First-principles data

## MgSbF5 (P21/c)
an optimally tuned hybrid with spin-orbit coupling results
calculated band gap Eg: 7.90 eV

## Cu2InGaTeS3 (P1)
HSE06 results
calculated band gap Eg: 1.39 eV